CuNSTi in R3̄m, at 4 GPa by PBEsol → calculated VBM–CBM gap 0.00 eV
Al₅Co₄Mo in P4/mmm, (001) in-plane biaxial strain of -2.4% by optPBE-vdW → calculated VBM–CBM gap 0.00 eV
CdHgMg₂Te₄ in P3m1 by mBEEF → calculated VBM–CBM gap 0.79 eV
As₄Hg₂SiSn in Ama2 by HSE06 → calculated VBM–CBM gap 0.00 eV
MoPtRh₂ in Pmm2, +2.25% uniaxial strain parallel to [010] by LDA → calculated VBM–CBM gap 0.00 eV
Al₆MnSi₂ in P6̄2m by r2SCAN+SOC → calculated VBM–CBM gap 0.00 eV
PRh₄Zn₃ in I4/mmm by PBEsol → calculated VBM–CBM gap 0.00 eV
Au₃NaTe₄Zr in P4̄2m, (100) in-plane biaxial strain of -3.6% by HSE06 → calculated VBM–CBM gap 1.46 eV
Cu₄Ge₂HgS₂Se₆Zn in Cm by HSE06 → calculated VBM–CBM gap 0.86 eV
BiFeNbO₆Sr in R3, (0001) in-plane biaxial strain of -1.5% by mBEEF → calculated VBM–CBM gap 0.75 eV
LiNiSnTb in F4̄3m by PBEsol+SOC → calculated VBM–CBM gap 0.00 eV
Br₂CdI₄InRb in C2, (001) in-plane biaxial strain of -1.5% by HSE06 → calculated VBM–CBM gap 3.00 eV
Li2InGaSe2Te2 in C2 by HSE06 → calculated VBM–CBM gap 2.55 eV
B₂Co₂La in I4/mmm, in the unit cell of LaTi₂B₂ by HSE06 → calculated VBM–CBM gap 0.00 eV
GaMo₆Sn in P4/mmm by HSE06 → calculated VBM–CBM gap 0.00 eV
F₃P in Ama2, (100) in-plane biaxial strain of -1.5% by r2SCAN+D4 → calculated VBM–CBM gap 6.16 eV